First-principles data

formula & space group & theory & m*_h (16° off [101̄]) [m₀] & hole effective mass along b [m₀] & m*_h (17° off [101]) [m₀] \\
\hline
Ba₂NpRhS₆ & No. 12 & r²SCAN & 3.2 & 3.8 & 9.9 \\